First-principles data

Task: estimate the r2SCAN meta-GGA result for a Fe2P-type Pt2Ge(10-11) slab.
Answer: surface energy 1.3 J/m2